Computed values

| Compound | Case | Functional | Remark | Result |
|---|---|---|---|---|
| initially clean Al(110) after adsorption of 8.9 F atoms per nm² | reaction HF(g) → F(surface) + 1/2 H2(g), 0.90 nm² cell | r2SCAN+rVV10 | this method missed its lab check; a rebuilt layer, which a real surface needn't reach | mean reaction energy between zero coverage and this coverage -1.97 eV |
| a-Ga2O3 | O atom (bonded to 4 Ga; 2.97 Å from the defect) at an O vacancy (charge +2; the missing O was bonded to 3 Ga; nearest metals Ga at 2.3 Å, Ga at 2.4 Å, Ga at 2.7 Å, Ga at 3.0 Å and Ga at 3.3 Å) | r2SCAN | not checked against measurements; a learned potential made the glass; without the cell's charged background, about 0.2 eV higher per unit of positive charge; with the core hole its sign may differ | O 1s XPS binding energy shift (initial-state approximation) referenced to the mean of all O sites in the defect-free film 0.41 eV; O 1s binding energy shift without final-state effects, relative to the same atom in the absence of the defect -0.39 eV |
| the reaction Ta(CH3C(CH2)(CH3)N)* → Ta* + CH3C(CH2)(CH3)N* on Al-terminated Al3Ta(110) | - | harmonic transition-state theory on rev-vdW-DF2 | this method missed its lab check on barriers; the surface itself rearranges | decadic logarithm of the forward rate coefficient in s⁻¹ at 200 °C -9.0; decadic logarithm of the forward rate coefficient in s⁻¹ at 300 °C -5.2; decadic logarithm of the forward rate coefficient in s⁻¹ at 400 °C -2.5; log10 of the reverse reaction rate per site in s⁻¹ at unit coverages and 300 °C 3.9 |
| sinoite (Si2N2O) | Al substitutional on Si, in its lowest form at each charge | HSEsol | not checked against measurements | relaxation volume of the defect with charge 0 6.3 Å3 |